Formula & System & Method & Remark & Result \\
\hline
amorphous oxide of In and Zn in the atomic ratio 1:3 & O atom (of a hydroxyl; neighbours Zn at 2.04 Å (which has 4 O), Zn at 2.07 Å (4 O), In at 2.31 Å (6 O); H at 1.005 Å; 1.01 Å from the defect) at interstitial H (charge +1; as a hydroxyl; nearest metals Zn at 2.2 Å, Zn at 2.5 Å, In at 2.7 Å, In at 2.8 Å and Zn at 2.8 Å) & HSE06 on r2SCAN geometries & such values missed their lab check; a learned potential made the glass; the sign means little, as η is near 1 & C_Q(¹⁷O) -3.44 MHz; asymmetry parameter of the nuclear quadrupole interaction 0.95 \\
t-ZrO$_{2}$:Al (P42/nmc) with 12.5% Al on the cation sublattice and 3.12% charge-compensating V_O on the O sublattice & clamped to the polar phase's (111) plane at +2% biaxial strain, in its own lowest orientation, one quasi-random Zr28Al4O62 cell & r2SCAN+rVV10 & the tetragonal cell is distorted, and is tetragonal only on average & mass density 5.588 g/cm3; effective polar phonon wavenumber 270 1/cm \\
amorphous mixed oxide of indium, gallium and zinc in the atomic proportions 4:1:1 & O atom (bonded to 3 In; 3.11 Å from the defect) at an O vacancy holding one H (charge +1; as H on metal; the missing O was bonded to 4 In; nearest metals In at 2.1 Å, In at 2.2 Å, In at 2.3 Å, In at 2.8 Å and In at 3.8 Å) & LAK on r2SCAN geometries & such values missed their lab check; a learned potential made the glass & C_Q(¹⁷O) 4.06 MHz \\
adsorbate-free, TiO$_{2}$-terminated (001) slab of tetragonal SrTiO$_{3}$ & etch step Br2(g) → Br (on 1 O) + Br (on 1 Ti) (Br2 breaking its Br-Br bond), 1.21 nm² cell & r2SCAN+rVV10 & not checked against measurements; a lower path may exist & E(TS) − E(adsorbed state) 0.28 eV; energy of the transition state relative to the isolated reactants -0.51 eV; reverse activation energy 0.33 eV \\